First-principles data

## Ca2SnSe2S (Imm2)
LDA results
average volume per atom: 24.2 Å^3/atom

## TaNbCo6Al4 (I4/mmm)
HSEsol results
average volume per atom: 11.7 Å^3/atom

## Y2Te3 (Fddd)
DD-RSH-CAM results
calculated band gap: 1.41 eV

## LiCuZnSnS2Se2 (P1)
r²SCAN results
electron effective mass m*: 0.18 m_e

## Sc2HfN (Immm)
PBEsol results
formation energy: -0.99 eV per atom

## Cd2InAl3O8 (R-3m)
r²SCAN results
theoretical density: 5.795 g/cc
mean NN distance: 1.981 Å
lattice parameter a: 5.938 Å
c-axis length: 15.44 Å
mean Cd-site bond distance (CN = 4): 2.146 Å

## Zr2AuCu (P4/mmm)
HISS+SOC results
remark: doubtful: it relaxed to a cell whose proportions differ from the given one's by over 8%
calculated band gap: 0.00 eV

## GeSbSe3 (R-3)
LDA results
average volume per atom: 25.1 Å^3/atom

## Pb4S2SeTe (Cm)
PET-OMAD-S (machine-learned potential) results
B0: 48 GPa

## CsHS (P21/m), +1% biaxial strain in the (010) plane, other dimensions held
PBEsol results
E(ε) − E(0): 0.472 meV/atom
average of the two in-plane principal stresses (tension taken as positive): 0.250 GPa

## Ba4CuZn (P4/mmm)
HSE03+SOC results
average volume per atom: 43.2 Å^3/atom

## WSnPtS6 (Cm)
rVV10 results
remark: doubtful
density of states within about 0.2 eV of the Fermi energy: 0.306 states/eV per atom